Compound; Symmetry; Method; Result
tetragonal MnSi₂TiY; I4̄m2; r2SCAN meta-GGA; calculated VBM–CBM gap 0.00 eV
triclinic Au₅InPd₄; P1̄; r2SCAN meta-GGA; formation energy from the elements -0.24 eV/atom
tetragonal Ba₁₀Bi₄O₃; I4/mmm; r²SCAN+rVV10; "Ba 5p orbital occupancy per atom 5.9; normalized first moment of the occupied Ba 5p projected density of states about E_F -14.78 eV; Bi 6s orbital occupancy per atom 1.8; normalized first moment of the occupied Bi 6s projected density of states about E_F -10.90 eV; Bi 6p orbital occupancy per atom 4.8; normalized first moment of the occupied Bi 6p projected density of states about E_F -2.45 eV"
cubic CaO₁₂Pu₃Tl₄; Im3̄m; r²SCAN+U; "Pu 5f orbital occupancy per atom 4.7; occupied Pu 5f band centre relative to the VBM -2.15 eV; O 2p orbital occupancy per atom 4.6; occupied O 2p band centre relative to the VBM -2.67 eV"